Formula, Space group, Case, Method, Remark, Electron affinity [eV], observed
CdF2, No. 136, "(110) slab, film thickness 10.8 Å", WC, -, 5.47, "CdF2 (fluorite, Fm-3m): electron affinity = 4 eV (single crystal, photoemission yield)"
NaNiO2, No. 14, "(010) slab, film thickness 6.0 Å", DFT-PBEsol, -, 3.62, -
rhombohedral KO3I, No. 160, "(11-20) slab, film thickness 9.2 Å", PBEsol+D3(BJ), -, 3.05, -
AgCdAlTe3, Cm, "(010) surface, 8.9 Å film", DFT-r2SCAN, -, 3.59, -
ZnAs2, No. 96, "(001) slab, film thickness 14.5 Å", PBEsol+U, -, 3.62, -
RbZnI3, No. 12, "(001) slab, film thickness 17.5 Å", DFT-HSE06, -, 2.25, -
CuIrS2, No. 11, "(100) slab, film thickness 11.8 Å", DFT-r2SCAN, -, 4.41, -
Cd2ZnSSe2, No. 156, "(11-20) slab, film thickness 10.3 Å", DFT-HSE06, -, 3.94, -
CrPO5, -, "P-site N in a sheet, 1 out of 4", DFT-HSE06, -, 5.29, -
Mn3PtS8, No. 166, "2D sheet, 1-layer slab", DFT-HSE06, -, 5.31, -
TiMnS4, No. 10, "2D sheet, 1-layer slab", r2SCAN+rVV10, -, 5.78, -
TeSe5, No. 5, "(100) slab, film thickness 5.3 Å", rev-vdW-DF2, -, 5.52, -
SrCaSb, I4/mmm, "(100) surface, 4.8 Å film", DFT-r2SCAN, -, 2.15, -
RhTeBr, P3m1, "sheet, 2 layers", rVV10, doubtful, 4.19, -
Ca2PdH4, I4/mmm, "(100) surface, 7.0 Å film", DFT-PBEsol, -, 3.29, -
KNaTeBr6, No. 149, "(11-20) slab, film thickness 14.7 Å", DFT-HSE06, -, 4.64, -
WMoSeTe3, No. 31, "2D sheet, 2-layer", rVV10, doubtful, 4.33, -
Rb2CdO2, No. 60, "(001) slab, film thickness 9.4 Å", DFT-PBEsol, -, 1.94, -
CaYIr, -, "(110) film, about 7 Å thick", DFT-HSE06, doubtful, 3.03, -
In3Al2P4As, Imm2, "(010) surface, 6.1 Å film", DFT-r2SCAN, -, 4.85, -
BaCuTeO6, No. 149, "(11-20) slab, film thickness 10.3 Å", SG4, -, 6.49, -
LiLaAg2P2, -, "(10-10)-oriented film, thickness: approx. 15 Å, indexing: ordered cell", mBEEF, -, 4.35, -
GaAlAsSb, No. 160, "(11-20) slab, film thickness 10.4 Å", r2SCAN+D4, -, 4.19, -
Cs2CuAuCl2Br4, I4/mmm, "(100) surface, 14.9 Å film", SCAN+rVV10, -, 4.95, -
ScTaO4, No. 31, "(100) slab, film thickness 5.9 Å", DFT-HSE06, -, 2.14, -
MnSn4Te5, No. 79, "(110) slab, film thickness 13.8 Å", DFT-PBEsol, not the ground state, 3.80, -
InGeTe3, -, 2D sheet, DFT-r2SCAN, -, 4.27, -
CaF2-type UN2, -, "(111) slab, film thickness 18.1 Å", rSCAN, -, 4.76, -
BiSbTe2Se, -, "neutral antisite Te on the Se sublattice (next to 3 Sb) in a sheet, calculated in a cell of 20 atoms", DFT-r2SCAN, doubtful, 4.39, -
Ga2SeS, No. 160, "2D sheet, 2-layer", DFT (LDA), doubtful, 4.48, -
RbO4Br, No. 62, "(100) slab, film thickness 4.7 Å", DFT-HSE06, -, 2.58, -
delta-LiAlO2, -, "(110) slab, film thickness 6.9 Å", DFT (LDA), -, 2.41, -